Computed values

Ta2NbC3(10-10) (space group P-3m1) (thickness t = 10.9 Å) was studied in GGA-PBEsol, where its E_surf equals 3.66 J/m2.

TaWC(11-20) (space group P3m1) (thickness t = 9.2 Å) was studied in GGA-PBEsol, where its E_surf equals 3.86 J/m2.

Within GGA-PBE, CaAg(001) (space group Cmcm) (thickness t = 7.0 Å) is found to have an E_surf of 0.64 J/m2.

The (110) surface of PbSn4Se5 (space group I4/mmm) (6.0 Å film) was studied in PET-MAD-S 1.6 (machine-learned potential), where its E_surf equals 0.12 J/m2.

Within r2SCAN+rVV10, AgAl5(100) (space group C2/m) (thickness t = 21.0 Å) (remark: doubtful: it includes the strain energy of another functional's geometry) is found to have an E_surf of 1.10 J/m2.

Within LDA, gold(111) (space group Im-3m) (thickness t = 7.5 Å) (remark: doubtful: it includes the strain energy of another functional's geometry) is found to have an E_surf of 1.45 J/m2. When Au (fcc, Fm-3m) is measured, the mean surface energy is 1.4 J/m².

The (0001) surface of AuAg3 (space group P63/mmc) (4.7 Å film) was studied in LDA (remark: doubtful: it includes the strain energy of another functional's geometry), where its E_surf equals 1.13 J/m2.

Within PET-OMAD-S (machine-learned potential), CoWP(001) (space group Pnma) (thickness t = 10.0 Å) is found to have an E_surf of 2.61 J/m2.

Within GGA-PBE, SrCaPCl(110) (space group P4/mmm) (thickness t = 6.1 Å) (remark: doubtful: it includes the strain energy of another functional's geometry) is found to have an E_surf of 0.28 J/m2.

Within GGA-PBEsol, SrCdZnAs2(11-20) (space group P3m1) (thickness t = 8.6 Å) is found to have an E_surf of 0.63 J/m2.

Within GGA-PBEsol, the (001) surface of KSbS2 (space group C2/c) (5.8 Å film) is found to have an E_surf of 0.18 J/m2.

ordered ZnS0.5Se0.5(010) (space group Cm) (thickness t = 9.7 Å) was studied in GGA-PBEsol, where its E_surf equals 0.41 J/m2.